DFT results

According to BEEF-vdW, the (11-20) surface of CaLa2Ir (R-3m) (4.1 Å film) (remark: doubtful: it includes the strain energy of another functional's geometry) has a surface energy of 0.79 J/m2.
According to PET-OMat-S (machine-learned potential), TiCoAgAl (110) (P4mm, no. 99) (film thickness 12.1 Å) has a surface energy of 1.40 J/m2.
According to PET-MAD-S 1.6 (machine-learned potential), the (100) surface of Ca3Pd2Au7 (C2/m) (4.5 Å film) has a surface energy of 0.92 J/m2.
According to r2SCAN, ScVO3 (11-20) (R-3, no. 148) (film thickness 10.3 Å) has a surface energy of 1.52 J/m2.
At the PBEsol level, Pd2Ni2AgIn5 (11-20) (P3m1, no. 156) (film thickness 6.6 Å) shows a surface energy of 1.07 J/m2.
According to HSE06, MoRu2Ni (100) (Imm2, no. 44) (film thickness 6.8 Å) (remark: doubtful: it includes the strain energy of another functional's geometry) has a surface energy of 2.88 J/m2.
At the r2SCAN level, the (100) surface of SrZn3 (C2/m) (15.2 Å film) shows a surface energy of 0.71 J/m2.
According to MACE-MPA-0 (machine-learned potential), ScPdP (001) (Pnma, no. 62) (film thickness 7.4 Å) has a surface energy of 1.60 J/m2.
According to rev-vdW-DF2, BaSn5Te6 (010) (C2/m, no. 12) (film thickness 20.4 Å) (remark: doubtful: it includes the strain energy of another functional's geometry) has a surface energy of 0.45 J/m2.
At the MACE-MPA-0 (machine-learned potential) level, scandium niobate (010) (C2/c, no. 15) (film thickness 5.2 Å) (remark: doubtful: the cells may differ in a second way, such as a distortion that only some of them made, so their differences needn't come from the stated change) shows a surface energy of 0.84 J/m2.
According to optB88-vdW, Ca3PdNi (010) (P2_1/m, no. 11) (film thickness 8.3 Å) has a surface energy of 1.07 J/m2.
According to r2SCAN, Pd5NiGeSi2 (010) (Amm2, no. 38) (film thickness 22.5 Å) has a surface energy of 1.51 J/m2.
At the AM05 level, YScSi (100) (I4/mmm, no. 139) (film thickness 8.3 Å) (remark: doubtful: it includes the strain energy of another functional's geometry) shows a surface energy of 1.50 J/m2.
According to PET-OMat-S (machine-learned potential), CoCu2Al3 (11-20) (P3m1, no. 156) (film thickness 4.1 Å) has a surface energy of 1.46 J/m2.
According to r2SCAN, the (100) surface of Ir2Co (C2/m) (14.0 Å film) has a surface energy of 2.96 J/m2.
According to LDA, the (110) surface of Ga2PSb (I-42d) (16.3 Å film) (remark: doubtful: it includes the strain energy of another functional's geometry) has a surface energy of 0.80 J/m2.
According to PBEsol, BaIrSnGe (100) (P4/nmm, no. 129) (film thickness 4.2 Å) has a surface energy of 0.83 J/m2.
According to vdW-DF-cx, MgRuCoSi (110) (F-43m, no. 216) (film thickness 10.3 Å) (remark: doubtful: it includes the strain energy of another functional's geometry) has a surface energy of 2.12 J/m2.
According to PET-OMat-S (machine-learned potential), AgCuSb (100) (P4/nmm, no. 129) (film thickness 12.5 Å) has a surface energy of 0.64 J/m2.
At the r²SCAN+rVV10 level, ordered Hg0.5Zn0.5Te (100) (Pmn2_1, no. 31) (film thickness 4.4 Å) shows a surface energy of 0.28 J/m2.
According to LDA, CoSn (10-10) (P6_3/mmc, no. 194) (film thickness 13.3 Å) (remark: doubtful: it includes the strain energy of another functional's geometry) has a surface energy of 1.52 J/m2.
At the r2SCAN level, Co2Pd3Ni2 (11-20) (R3m, no. 160) (film thickness 6.5 Å) shows a surface energy of 1.78 J/m2.
According to HSE12s, Ta4Rh5In (110) (P4/mmm, no. 123) (film thickness 6.1 Å) (remark: doubtful: it includes the strain energy of another functional's geometry) has a surface energy of 2.43 J/m2.
At the r2SCAN level, CsCdBiBr6 (11-20) (P312, no. 149) (film thickness 10.9 Å) shows a surface energy of 0.16 J/m2.